Calculated properties

Ra2NaAg3Si2S8 (space group P2)
functional: DFT-PBEsol
remark: doubtful: the cell and its end members may not have kept one structure
mixing enthalpy with respect to I222 RaAg2SiS4 and I222 RaNa2SiS4: 1.153 meV/atom